Simulation summary

| Compound | Case | Theory | Bader charge of the reacting Ru atom at the transition state [e] | Bader charge of the reacting O atom at the transition state [e] | Bader charge of the reacting Hf atom at the transition state [e] | Bader charge of the reacting N atom at the transition state [e] |
|---|---|---|---|---|---|---|
| bare Ru(0001) surface | reaction [C5H9O2]* + Hf(NMe2)4 → NMe2* + [C5H9O2]Hf(NMe2)3* (Hf(NMe2)4 = tetrakis(dimethylamido)hafnium) at a full inhibitor layer of pivalic acid (bound by tBuCOOH → C5H9O2* + ½ H2; 3.8 per nm²), less one molecule per cell,, in-plane cell area 1.57 nm² | r2SCAN+rVV10 | 0.08 | -1.29 | 2.49 | -1.15 |